Simulation summary

compound	symmetry	system	experiment	theory	remark	result
Co$_3$NiO$_6$	R3	-	-	r2SCAN	doubtful: it includes the strain energy of another functional's geometry	mixing enthalpy with respect to R$\bar{3}$c Ni$_2$O$_3$ and R$\bar{3}$c Co$_2$O$_3$ 11.62 meV per atom
Fe$_3$CoPdNi	Amm2	(010)-oriented surface, 3.7 Å film	-	EAM (force field)	-	γ$_{surf}$ 1.74 J/m^2
CrFeO$_3$	R32	-	-	PBEsol	-	maximum site-projected spin moment 3.351 μB
InGaSeTe	Cm	sheet, 2 layers	-	PBE+D3(BJ)	-	E$_{vac}$ − E$_{VBM}$ 5.16 eV
A-type Y2O3	P-3m1	(11-20) surface, 9.2 Å film	bulk Y2O3 (Ia-3): band gap 5.6 eV (approximate value)	LDA	-	theoretical bandgap energy 2.70 eV
HfZrO4	Pc	(010) surface, 15.9 Å film	-	MACE-MPA-0 (machine-learned potential)	-	γ$_{surf}$ 0.98 J/m^2
GaAlTeO$_6$	P$\bar{4}$2$_1$m	-	-	PBE	-	formation enthalpy -1.76 eV per atom
BaFe$_2$P$_2$	I4/mmm	(101)-oriented surface, 14.5 Å film	-	revPBE	doubtful	density of electronic states g(E) within roughly 0.2 eV on either side of the Fermi level 0.722 states/eV per atom
caesium graphite	P6/mmm	(10$\bar{1}$0)-oriented surface, 4.3 Å film	-	LDA	-	workfunction 4.27 eV
La4SeSO12	#5	-	-	AM05	doubtful	reciprocal of the direction-averaged inverse hole effective mass 3.443 m_e
AlCu	R-3m	(11-20) surface, 9.6 Å film	-	LDA	-	density of electronic states g(E) within roughly 0.2 eV on either side of the Fermi level 0.375 states/eV per atom
CuSnO$_2$	P4mm	two-dimensional structure, 3 layers	-	rev-vdW-DF2	-	theoretical bandgap energy 0.00 eV
Mg$_2$HgS$_2$Se	P3m1	Sb on the Se site (SbSe), 1 in 4	-	PBEsol	-	substitution energy 1.56 eV
InBP$_2$	R3m	(11$\bar{2}$0)-oriented surface, 7.4 Å film	-	rev-vdW-DF2	doubtful: it includes the strain energy of another functional's geometry	γ$_{surf}$ 0.27 J/m^2
WNbSi$_4$	C2/m	neutral W antisite on the Si site (WSi) (next to 2 Nb, 5 Si and 3 W), 36-atom cell	-	PBEsol	-	density of electronic states g(E) within roughly 0.4 eV on either side of the Fermi level 0.273 states/eV per atom
Ge4H	-	sheet, with Br for the outermost H	-	r2SCAN	-	EA 5.45 eV
HfGeO4	P21/c	-	-	r2SCAN0	-	theoretical bandgap energy 5.58 eV
WSSe	R3m	two-dimensional structure, 3 layers	-	HSE06@PBE	doubtful	EA 4.82 eV
rhombohedral tungsten(IV) sulfide	-	two-dimensional structure, 4 layers	-	PBE+D3(BJ)	-	cleavage energy 0.59 J/m^2
AlGaAs$_2$	Cm	-	-	PET-MAD-S 1.6 (machine-learned potential)	-	Voigt–Reuss–Hill shear modulus 39.73 GPa; Hill Young's modulus E$_H$ 99.62 GPa; mixing enthalpy with respect to P63mc GaAs and P63mc AlAs 2.966 meV per atom
BaMn$_2$P$_2$	-	(101)-oriented film, about 7 Å thick, with Sb for the outermost P	-	RPBE	-	workfunction 4.10 eV
GeAsSe	Pnna	two-dimensional structure, 1 layer	-	HSEsol	-	EA 3.53 eV
Zn$_2$SSe	Cm	-	-	PBE	-	formation enthalpy -0.74 eV per atom
Ga$_2$AlP$_3$	Imm2	(100)-oriented surface, 3.9 Å film	-	HSE06@PBE	-	EA 3.43 eV